We ran SevenNet-l3i5 (machine-learned potential) on the neutral cadmium self-interstitial in Cd3SSe2 (#186) (relative to the pure elements, supercell of 48 atoms) and found that its formation energy is 1.13 eV.

We ran MS1 on a neutral gold monovacancy (next to 3 Au and 11 Nb) in Nb13Au3 (#38) (32-atom supercell, Nb-rich conditions) (remark: doubtful: it includes the strain energy of another functional's geometry) and found that its formation energy is 2.34 eV.

We ran PET-MAD-S 1.6 (machine-learned potential) on a neutral gallium monovacancy (site 2 of 2) in InGa2B2Sb5 (#8) (relative to the pure elements, supercell of 30 atoms) and found that its formation energy is 1.81 eV.

When the neutral calcium self-interstitial in CaAg2SnS4 (#121) (relative to the pure elements, supercell of 32 atoms) is calculated with PBEsol, the formation energy is -2.18 eV.

When a neutral B-on-P antisite (site 1 of 6) in AlB7P6As2 (P3m1) (48-atom cell, from the pure elements) is calculated with r2SCAN, the formation energy is 2.35 eV.

When a neutral antimony monovacancy in Hf3Pd4Bi2Sb2 (#42) (relative to the pure elements, supercell of 33 atoms) is calculated with WC (remark: doubtful: it includes the strain energy of another functional's geometry), the formation energy is 4.35 eV.

When a neutral scandium antisite on the indium site (site 2 of 2) in YScIn2N4 (#12) (relative to the pure elements, supercell of 32 atoms) is calculated with PBEsol, the formation energy is -4.15 eV.

We ran PET-MAD-S 1.6 (machine-learned potential) on a neutral ruthenium antisite on the germanium site in NbRuGe (#187) (relative to the pure elements, supercell of 36 atoms) and found that its formation energy is 1.63 eV.

We ran r2SCAN+rVV10 on a neutral Ge vacancy (site 4 of 8) in Ti2PtNiGe2 (Pm) (48-atom cell, from the pure elements) and found that its formation energy is 4.20 eV.

When a neutral niobium monovacancy in Ti2NbPd9 (#123) (relative to the pure elements, supercell of 48 atoms) is calculated with SevenNet-0 (machine-learned potential), the formation energy is 1.55 eV.

When a neutral arsenic antisite on the antimony site (site 2 of 2) in Ga7P4AsSb2 (#8) (relative to the pure elements, supercell of 28 atoms) is calculated with SevenNet-l3i5 (machine-learned potential), the formation energy is -0.58 eV.

We ran PBEsol on a neutral phosphorus monovacancy (next to 4 Hf and 5 Ti) in ordered Hf0.5Ti1.5P (#107) (relative to the pure elements, supercell of 30 atoms) and found that its formation energy is 5.12 eV.

We ran r2SCAN+D3(BJ)-ATM on a neutral Ag vacancy (next to 6 Ag and 6 Cu) in Ag7Cu2 (R-3) (36-atom cell, Cu-rich) and found that its formation energy is 1.10 eV.

When a neutral Zn vacancy in HfZrZn4 (F-43m) (24-atom cell, from the pure elements) is calculated with PET-OMAD-S (machine-learned potential), the formation energy is 1.93 eV.

We ran r2SCAN on a neutral scandium monovacancy (next to 3 Ga and 4 Si) in Sc4Ga3Si (#25) (relative to the pure elements, supercell of 32 atoms) and found that its formation energy is 3.49 eV.

When a neutral ruthenium antisite on the iridium site (next to 6 La and 1 Ru) in La6RuIr2Rh (#146) (relative to the pure elements, supercell of 30 atoms) is calculated with PBEsol, the formation energy is 1.09 eV.

We ran LDA on a neutral S vacancy (site 1 of 2) in Ge4SSe3 (Pm) (32-atom cell, from the pure elements) and found that its formation energy is 2.61 eV.

We ran PET-MAD-S 1.6 (machine-learned potential) on a neutral zirconium monovacancy (site 5 of 5) in Zr4CN3 (#2) (relative to the pure elements, supercell of 32 atoms) and found that its formation energy is 3.13 eV.

We ran PBEsol on a neutral In-on-P antisite in In2GaP2As (P-3m1) (24-atom cell, from the pure elements) and found that its formation energy is 0.27 eV.

We ran PET-OMat-S (machine-learned potential) on neutral interstitial carbon in Pd6CuGa (#123) (relative to the pure elements, supercell of 32 atoms) and found that its formation energy is 1.56 eV.

We ran PET-MAD-S 1.6 (machine-learned potential) on a neutral Ir vacancy in Ti2Ir2Sn (P4/mbm) (30-atom cell, from the pure elements) and found that its formation energy is 2.52 eV.

When a neutral sulfur monovacancy (next to 4 Rh) in Rh5NiS8 (#119) (relative to the pure elements, supercell of 28 atoms) is calculated with r2SCAN, the formation energy is 2.67 eV.

When a neutral antimony monovacancy (site 5 of 8) in ordered In0.625Al0.375Sb (#8) (relative to the pure elements, supercell of 48 atoms) is calculated with SevenNet-0+D3(BJ) (machine-learned potential), the formation energy is 1.39 eV.

We ran PBEsol on a neutral silver monovacancy in Ba2AgZn4Al3 (#115) (relative to the pure elements, supercell of 40 atoms) and found that its formation energy is 0.85 eV.

When a neutral indium monovacancy (site 4 of 6) in In2NP (#156) (relative to the pure elements, supercell of 36 atoms) is calculated with r2SCAN+D3(BJ), the formation energy is 4.66 eV.

When a neutral barium monovacancy in Ba2CdSe2F2 (#115) (relative to the pure elements, supercell of 28 atoms) is calculated with HSE06 (remark: doubtful: it includes the strain energy of another functional's geometry), the formation energy is 7.91 eV.

We ran TM on a neutral N interstitial in TiTaAl4 (I-4m2) (24-atom cell, from the pure elements) (remark: doubtful: it includes the strain energy of another functional's geometry) and found that its formation energy is -0.78 eV.

We ran r2SCAN on a neutral yttrium monovacancy (site 2 of 2) in Y3GeTe2 (#71) (relative to the pure elements, supercell of 30 atoms) and found that its formation energy is 2.65 eV.

When a neutral cobalt antisite on the titanium site in Ti4Co7Si6 (#229) (relative to the pure elements, supercell of 34 atoms) is calculated with PET-OMat-S (machine-learned potential), the formation energy is 2.27 eV.

We ran PET-MAD-S 1.6 (machine-learned potential) on neutral interstitial hydrogen in Ti3Cu2Al (#123) (relative to the pure elements, supercell of 24 atoms) and found that its formation energy is -0.24 eV.

We ran HSE06 on a neutral nitrogen monovacancy (site 3 of 8) in ordered TaW2.5Mo0.5N4 (#1) (relative to the pure elements, supercell of 32 atoms) (remark: doubtful: it includes the strain energy of another functional's geometry) and found that its formation energy is -0.51 eV.

When a neutral indium antisite on the ruthenium site in Y2RuIn3 (#194) (relative to the pure elements, supercell of 36 atoms) is calculated with HSE06 (remark: doubtful: it includes the strain energy of another functional's geometry), the formation energy is 0.29 eV.